Calculated properties

[HSE06 hybrid DFT] orthorhombic Ge1 Si5 (Amm2): computed min. direct gap = 1.154 eV